Simulation summary

Task: estimate the DFT (r2SCAN) result for Y2O2Te (I4/mmm) (remark: no self-trapped carrier was found).
Answer: electron self-trapping energy 0.00 eV

Task: estimate the DFT (r2SCAN) result for scheelite SrWO4 (I41/a).
Answer: electron self-trapping energy 0.87 eV and electron polaron level below the CBM 1.99 eV

Task: estimate the r2SCAN+rVV10 result for tetragonal digallium pentatelluride (Ga2Te5) (#87) (remark: no self-trapped carrier was found).
Answer: electron self-trapping energy 0.00 eV and EST (electron localised on a metal or metalloid) 0.00 eV

Task: estimate the DFT (r2SCAN) result for paraelectric strontium bismuth tantalum oxide (#139) (remark: no self-trapped carrier was found).
Answer: electron self-trapping energy 0.00 eV

Q: What does DFT (r2SCAN) give for diaspore-type gallium oxide hydroxide (remark: no self-trapped carrier was found)?
A: The electron self-trapping energy is 0.00 eV.

Q: What does DFT (r2SCAN) give for Al5Sb3Te3 (Pmm2) (remark: no self-trapped carrier was found)?
A: The electron self-trapping energy is 0.00 eV and the EST (electron localised on a metal or metalloid) is 0.00 eV.

Task: estimate the DFT (r2SCAN) result for triclinic sodium orthotitanate (Na4TiO4) (#2) (remark: no self-trapped carrier was found).
Answer: electron self-trapping energy 0.00 eV and EST (electron localised on a metal or metalloid) 0.00 eV

Task: estimate the DFT (r2SCAN) result for lithium niobite (LiNbO2) (remark: no self-trapped carrier was found).
Answer: electron self-trapping energy 0.00 eV and EST (electron localised on a metal or metalloid) 0.00 eV

Task: estimate the r2SCAN+rVV10 result for rhombohedral Bi2 S2 Se1 (#166) (remark: no self-trapped carrier was found).
Answer: electron self-trapping energy 0.00 eV and EST (electron localised on a metal or metalloid) 0.00 eV

Q: What does r2SCAN+rVV10 give for α-Zn2V2O7 (C2/c)?
A: The electron self-trapping energy is 0.28 eV and the electron polaron level below the CBM is 0.76 eV.

Task: estimate the DFT (r2SCAN) result for monoclinic diniobium pentoxide (Nb2O5) (#5) (remark: no self-trapped carrier was found).
Answer: electron self-trapping energy 0.00 eV and EST (electron localised on a metal or metalloid) 0.00 eV

Q: What does DFT (r2SCAN) give for orthorhombic Bi1 Nb1 O6 Ti1 (#33)?
A: The electron self-trapping energy is 0.26 eV, the electron polaron level below the CBM is 1.03 eV and the depth of the self-trapped electron level on Nb is 0.00 eV.

Task: estimate the DFT (r2SCAN) result for double perovskite barium lutetium tantalate (remark: no self-trapped carrier was found).
Answer: electron self-trapping energy 0.00 eV

Q: What does DFT (r2SCAN) give for monoclinic Lu2 O4 (#12)?
A: The electron self-trapping energy is 2.67 eV and the electron polaron level below the CBM is 4.18 eV.

Q: What does DFT (r2SCAN) give for RbNbSBr4 (P4/n)?
A: The electron self-trapping energy is 0.25 eV, the electron polaron level below the CBM is 0.69 eV and the EST (electron localised on a metal or metalloid) is 0.25 eV.

Task: estimate the DFT (r2SCAN) result for MgGeTeO6 (P312).
Answer: electron self-trapping energy 0.20 eV, electron polaron level below the CBM 1.70 eV and EST (electron localised on a metal or metalloid) 0.20 eV